Computed values

non-crystalline Ga-Zn oxide of metal composition Ga:Zn = 2:1, Ga atom (bonded to 4 O; 3.16 Å from the defect) at interstitial H (charge -1; as a hydroxyl; nearest metals Zn at 2.3 Å, Ga at 2.4 Å, Zn at 2.9 Å, Ga at 2.9 Å and Ga at 3.1 Å) / LAK on r²SCAN geometries (remark: such values missed their lab check; a learned potential made the glass; metals trap two of the electrons; includes a lasting rearrangement of the glass) / quadrupole coupling C_Q of ⁷¹Ga: -11.1 MHz
non-crystalline Ga-Zn oxide of metal composition Ga:Zn = 5:1, Ga atom (bonded to 4 O; to 5 O without the defect; 2.19 Å from the defect) at an O vacancy (charge +2; the missing O was bonded to 3 Ga; nearest metals Ga at 2.0 Å, Ga at 2.2 Å, Ga at 2.2 Å, Ga at 3.1 Å and Ga at 3.6 Å) / r2SCAN (remark: such values missed their lab check; a learned potential made the glass) / quadrupole coupling C_Q of ⁷¹Ga: 22.2 MHz / field-gradient asymmetry η: 0.48